First-principles data

At the r2SCAN+rVV10, averaged at 300 K level, LiZnPS4 (lithium zinc thiophosphate) [I-4] shows an average hole effective mass of 1.11 m0.